La2Y3Ta2O12 in C2/m was studied in r²SCAN+D3(BJ)-ATM (remark: doubtful: a missing or small moment may come from starting with too little spin, or none), where its D(E) averaged from about 0.4 eV below to about 0.4 eV above EF equals 0.096 states/eV per atom.

barium aluminum tantalate in Fm-3m was studied in LDA, where its harmonic average of the effective mass of holes over crystal directions equals 1.134 m0.

La3Au3Bi2SbH3 in R3 was studied in HSE06, where its calculated band gap Eg equals 0.52 eV.

Rb4BeAs2 in R-3m was studied in r2SCAN, where its average volume per atom equals 38.6 Å³/atom.